First-principles data

α-V$_3$S (110) surface by r2SCAN => work function Φ 3.49 eV
MgFeCrO$_4$ (space group Imma) by r²SCAN+U => volume 10.6 Å^3/atom
TiIrGe (110) surface (space group Ima2) by r2SCAN => work function Φ 4.33 eV
Fe$_{15}$O$_{16}$ (space group P-1) by r²SCAN+U => shear modulus 65 GPa, Young modulus 171 GPa
Zr3GaO (space group Cmcm) by r2SCAN => density 7.04 g/cm3, E$_{hull}$ (compound itself excluded from the hull) -2 meV per atom, cohesive energy E$_c$ 6.04 eV per atom, N(E$_F$) 0.47 per eV per atom
MgTi$_5$N$_6$ (space group C2/m) by r2SCAN => shear modulus 201 GPa, Young modulus 484 GPa
TeBr (space group C2/m) by rev-vdW-DF2 => chain binding energy 246 meV/Å, energy of the isolated chain relative to the most stable bulk phase 259 meV/Å
RbZn$_4$P$_3$ (space group P4/mmm) by LAK => formation energy from the elements -0.45 eV per atom
Lu$_2$Co$_3$Ru (space group R-3m) by r2SCAN => volume 15.4 Å^3/atom
TlUO$_3$ (310) surface (space group Pm-3m) by r2SCAN => surface formation energy 0.87 J/m^2
Al$_3$BC$_3$ (10-10) surface (space group P6$_3$/mmc) by r2SCAN => ionization energy 4.82 eV
C$_{12}$N$_2$Br$_2$F$_8$ (10-1) surface (space group P2$_1$/c) by r²SCAN+D4 => surface formation energy 0.11 J/m^2
Ag3NbTe4 (space group P-43m) by r²SCAN+rVV10 => volume 31.8 Å^3/atom
Al$_8$SiO$_{14}$ (space group Pmc2$_1$) by r2SCAN => K$_0$ 124 GPa
Mn$_3$Al$_{10}$ (space group P6$_3$/mmc) by r2SCAN => volume 14.8 Å^3/atom
Bi$_2$GeO$_5$ (311) surface (space group Cmc2$_1$) by r²SCAN+rVV10 => surface formation energy 0.96 J/m^2